Computed values

compound  symmetry  functional  γ_surf [J m-2]
CaCu2Se2(01-11) slab  P-3m1  DFT-r2SCAN  0.28